DFT-PBEsol gives the (0001) In2S3 surface (R-3c, No. 167) (8.8 Å slab) a surface formation energy of 0.10 J/m^2. PW91 predicts that a neutral Y vacancy in M'-YTaO4 (P2/c) (24-atom cell) has a total magnetization of the cell of 3 Bohr magnetons and a maximum local spin moment of 0.533 Bohr magnetons. DFT-PBEsol gives the (101) ThCr2Si2-type SrCo2P2 surface (7.1 Å slab) a surface formation energy of 1.28 J/m^2. revPBE+D3(BJ) gives BaSrSi2N4 (Cmc21, No. 36) a directionally averaged hole effective mass (harmonic mean) of 0.831 m₀. hybrid DFT (HSE06) gives a neutral copper interstitial defect in Mg3ICl5 (P31m, No. 157) (calculated in a cell of 27 atoms) a computed maximum gap around the Fermi energy of 2.660 eV, a computed energy separation between the highest filled and lowest empty states of 1.248 eV, a total magnetization of the cell of 1 Bohr magnetons and a maximum local spin moment of 0.233 Bohr magnetons. DFT-PBE gives LiAgF2 (I-42d) an a of 5.189 Å and a lattice constant c of 8.217 Å. DFT (LDA) gives a neutral Si interstitial in SiGe (R-3m) (64-atom cell) a computed maximum gap around the Fermi energy of 0.217 eV and a computed energy separation between the highest filled and lowest empty states of 0.000 eV. As measured, Si0.5Ge0.5 (alloy, amorphous) has an optical gap of 1.45 eV (film, hydrogenated a-Si,Ge:H, about 50 at.% Ge, glow discharge, Tauc plot). DFT-PBEsol predicts that a neutral Rb vacancy in vacancy-ordered double perovskite Rb2WCl6 (Fm-3m) (36-atom cell) (remark: doubtful: the average over energy may be far from the value at the Fermi level itself, and can even change the other way) has a near-Fermi-level density of states (DOS, window half-width ≈ 0.4 eV) of 0.734 states/eV per atom. DFT-PBEsol gives the (100) AgCoAl surface (I4mm, No. 107) (7.2 Å slab) a mean NN distance of 2.438 Å, a z_max − z_min of the slab's atomic positions of 5.831 Å and a closest atom–atom distance of 2.297 Å. DFT (LDA) gives Ga4P2SbAs (I-4, No. 82) an electron effective mass of 0.07 m₀. DFT-PBE gives the (110) NaCr2S4 surface (P2/m, No. 10) (11.9 Å slab) a near-Fermi-level density of states (DOS, window half-width ≈ 0.2 eV) of 0.380 states/eV per atom, a spin polarization near EF of 99.98 % and a maximum local spin moment of 2.543 Bohr magnetons. DFT-PBE gives a neutral lithium interstitial defect in Sc4InN5 (C2/m, No. 12) (30-atom simulation cell, with respect to the elemental phases) a defect formation energy of 2.40 eV. PBE+D3(BJ) predicts that a sheet of AgInI4 (P2/m) (2 layers) has an ionization potential of 5.54 eV. PET-OMat-S (machine-learned potential) gives a neutral sulfur-on-selenium antisite defect (site 2 of 3) in ZrPtSSe3 (P3m1, No. 156) (24-atom simulation cell, with respect to the elemental phases) (remark: doubtful: it includes the strain energy of another functional's geometry) a defect formation energy of -0.36 eV. DFT-PBE predicts that a neutral Si vacancy (site 2 of 2) in GeSi3O8 (C2) (24-atom cell) has a total magnetization of the cell of 4 Bohr magnetons and a maximum local spin moment of 0.724 Bohr magnetons. HSE06@PBE predicts that the (110) zinc-blende MgSe surface (4.2 Å slab) has a computed bandgap of 4.02 eV. In the lab, bulk MgSe (zinc blende, F-43m) shows a band gap of 4.05 eV (300 K).